Calculated properties

Compound & System & Theory & Remark & Lower limit of the transition-state imaginary vibrational frequency [cm⁻¹] \\
\hline
a-SiO$_2$ (4.1 OH/nm²) & etch step (*O)Si(OH)3 + HCOOH(g) → *OH + Si(OCHO)(OH)3(g) (HCOOH breaking the last Si-O back bond; once the site has reacted with 2 H2O), Si site, reactant r(Si-O) = 1.61, 1.61, 1.63, 1.65 Å, rupture of the 1.63 Å bond, A$_{cell}$ = 1.45 nm² & r²SCAN+rVV10 & one patch of a glass that a learned potential made; one site of one small amorphous model; the surface is metastable, as it has a lower form; so low a frequency is only rough & 177 \\
amorphous Si$_3$N$_4$ terminated with 4.3 F atoms and 4.3 NH groups per nm² & etch step (*N)3SiF + HF(g) + H2O(g) → (*N)2SiF2 + *NH + H2O(g) (HF breaking the Si-N back bond, with H2O as the proton's relay), central Si with r(Si–F) = 1.58 Å and r(Si–N) = 1.73, 1.77, 1.80 Å before reaction, scissile bond 1.77 Å, A$_{cell}$ = 1.16 nm² & r²SCAN+rVV10 & one patch of a glass that a learned potential made; one site of one small amorphous model; the surface is metastable, as it has a lower form & 661 \\